Simulation summary

Q: What does HISS give for ordered MgSn0.5Si0.5As2 (I-4, tetragonal)?
A: The volume is 25 Å³ per atom.

Q: What does r²SCAN+SOC give for Sr4P3N (Cm, monoclinic)?
A: The density of states within about 0.4 eV of the Fermi level is 0.453 states/eV per atom.

Task: estimate the DFT (r2SCAN) result for ordered In0.25Ga0.5Al0.25As (Cm, monoclinic).
Answer: volume 24 Å³ per atom

Q: What does optPBE-vdW give for the magnesium phosphide MgP3 (R-3m, rhombohedral)?
A: The energy of formation is -0.2 eV per atom.